compound  space group  system  functional  remark  lowest principal value of the saddle's elastic dipole less the ground state's orientation average (positive if it expands the crystal) [eV]  middle principal value of the saddle's elastic dipole less the ground state's orientation average (positive if it expands the crystal) [eV]  highest principal value of the saddle's elastic dipole less the ground state's orientation average (positive if it expands the crystal) [eV]
CuAu-I ordered InGaAs2  P-4m2  Ca migration by the interstitial mechanism, an ordered alloy, path: the lowest for long-range travel within one plane, charge +2  PBEsol  a rival form or path lies close; not checked against measurements  -4.2  5.2  6.6
ZrSiO4  I41/amd  Be migration by the interstitial mechanism, path: the lowest for long-range travel along one line, charge +2  PBEsol  not checked against measurements  -2.4  0.5  3.6
rutile GeO2  -  Cr interstitial migration, path: the lowest for long-range travel along one line, charge +3  HSE06  a rival form or path lies close; the supercell may bias an open shell's anisotropy; not checked against measurements  -11.3  5.9  16.6
sapphire (Al2O3)  -  Ta interstitial migration, path: the lowest for long-range travel along one line, charge +2  PBEsol  a rival form or path lies close; the supercell may bias an open shell's anisotropy; not checked against measurements  -2.8  5.8  6.3
GaP  -  vacancy-assisted diffusion of substitutional Se on P sites, path: the lowest for long-range travel, charge -2  r2SCAN  a rival form or path lies close; not checked against measurements  -21.7  8.3  9.1
rutile SnO2  P42/mnm  Au migration by the interstitial mechanism, path: the lowest for long-range travel along one line, charge +3  r2SCAN  not checked against measurements  -3.1  0.7  0.7
cubic Sc2O3  Ia-3, No. 206  Ge interstitial migration, path: the lowest for long-range travel, charge +4  r2SCAN  not checked against measurements  -6.4  6.9  19.5
wurtzite BeO  P63mc, No. 186  S interstitial migration, path: the lowest for long-range travel, charge -2  r2SCAN  not checked against measurements  -10.4  -3.8  25.9